Simulation summary

A neutral interstitial oxygen atom in Zn5CdS5Se (R3) (24-atom supercell, referenced to the pure elements) was studied in r²SCAN, where its defect formation energy equals 0.02 eV.
Within HSE06, a neutral Au-on-Cu antisite (next to 1 Au, 1 In and 6 Sn) in Au2Cu3InSn6 (R-3) (24-atom cell, from the pure elements) (remark: doubtful: it includes the strain energy of another functional's geometry) is found to have a defect formation energy of -0.15 eV.
A neutral Sc vacancy in ScRhPt2 (P4/mmm) (32-atom cell, from the pure elements) was studied in r²SCAN, where its defect formation energy equals 5.20 eV.
Within GGA-PBEsol, a neutral O vacancy in KPO2H2 (C2/c) (24-atom cell, from the pure elements) is found to have a defect formation energy of 4.12 eV.
A neutral sulfur antisite on the tellurium site (site 1 of 3) in Cd6STe5 (C222) (24-atom supercell, referenced to the pure elements) was studied in GGA-PBEsol (remark: doubtful: it relaxed to a cell whose proportions differ from the given one's by over 8%), where its defect formation energy equals -0.26 eV.
Within LDA, a neutral indium antisite on the gallium site in GaInAs2 (P-4m2) (32-atom supercell, referenced to the pure elements) (remark: doubtful: it includes the strain energy of another functional's geometry) is found to have a defect formation energy of 0.09 eV.
A neutral sodium antisite on the mercury site in HgNaSe (C2/m) (24-atom supercell, referenced to the pure elements) was studied in r2SCAN+D3(BJ) (remark: doubtful: it includes the strain energy of another functional's geometry), where its defect formation energy equals -0.23 eV.
Within r2SCAN+SOC, the neutral gold vacancy in Ga2AuZr (P4/mmm) (32-atom supercell, referenced to the pure elements) is found to have a defect formation energy of 1.45 eV.